First-principles data

beta-trigermanium tetranitride in P63/m, (0001) surface, 7.8 Å slab by revTPSS (remark: doubtful: it includes the strain energy of another functional's geometry) => E_surf 1.99 J/m²
CuPt-type In0.5Al0.5P, (11-20) surface, 4.0 Å slab by DFT (PBEsol) (remark: doubtful: it includes the strain energy of another functional's geometry) => E_surf 0.65 J/m²
orthorhombic iron tetraboride (FeB4) in Pnnm, (001) surface, 4.5 Å slab by DFT (PBE) (remark: doubtful) => E_surf 2.57 J/m²
trigonal BaMg2Sb2 in P-3m1, (10-11) surface, 7.4 Å slab by DFT-LDA (remark: doubtful: it includes the strain energy of another functional's geometry) => E_surf 0.83 J/m²